Computed values

A neutral Hg-on-Zn antisite (site 2 of 2) in CdHg2Zn2Te5 (Cm) (30-atom cell, from the pure elements) was studied in r2SCAN+SOC (remark: doubtful: it includes the strain energy of another functional's geometry), where its defect formation enthalpy ΔH_f equals 0.9 eV.
CuInSnGeO6 (R3) was studied in MACE-MPA-0 (machine-learned potential), where its second-order elastic constant C44 equals 29.93 GPa, its maximum phonon frequency at Γ (simulation cell) equals 581.2 cm-1, its energy of mixing ΔE_mix (reference states: CuInSn2O6 and CuInGe2O6, both in space group R3) equals 33.68 meV/atom, its Poisson's ratio (Voigt–Reuss–Hill average) equals 0.334, its aggregate compressional wave velocity V_P equals 5.364 km/s and its aggregate shear-wave velocity V_S equals 2.678 km/s.